Calculated properties

HfSn4Se10 (P-3m1) | SevenNet-0+D3(BJ) (machine-learned potential) (remark: doubtful: it relaxed to a cell whose proportions differ from the given one's by over 8%) | elastic tensor component C44: 8.28 GPa | VRH Poisson's ratio: 0.320
Mg2GeO4 (P-3m1) | PBEsol0 | bulk modulus B0: 123 GPa; vs experimental value: Mg2GeO4 (olivine, Pnma): bulk modulus 120 GPa (single crystal, 298 K, adiabatic)
Fe2AlSi (Pm-3m) | DFT (r2SCAN) | D(E) averaged from about 0.4 eV below to about 0.4 eV above EF: 0.809 states/eV per atom
Cd6Zn3HgSe2Te8 (Pm) | PET-MAD-S 1.6 (machine-learned potential) | polycrystalline shear modulus in the Voigt-Reuss-Hill approximation: 15.81 GPa | isotropic Young's modulus in the Voigt–Reuss–Hill (VRH) scheme: 42.13 GPa | maximum zone-centre phonon frequency ω_max of the modelled cell: 191.2 cm-1 | mixing energy relative to Cd3Hg2SeTe4 and Cd3Zn2SeTe4 in the R3m structure: 0.210 meV per atom | VRH Poisson's ratio: 0.333 | longitudinal sound velocity vl (polycrystalline): 3.280 km/s
Zr3CoNi2Al3(10-10) (P-62m), thickness t = 17.6 Å | DFT (LDA) | electron work function: 3.95 eV
Sc2TaNbGe2 (P-4m2), (001) surface, 7.4 Å film | DFT (LDA) | electron work function: 2.84 eV
Ni2Cu7 (P-31m), V_Cu[0] (next to 10 Cu and 2 Ni), 27-atom supercell | BEEF-vdW | D(E) averaged from about 0.4 eV below to about 0.4 eV above EF: 0.583 states/eV per atom
SrAg2Te2 (I4/mmm), V_Ag[0], 25-atom cell, μi = μi(pure element) | r²SCAN+D3(BJ) (remark: doubtful: it includes the strain energy of another functional's geometry) | ΔEf: 0.64 eV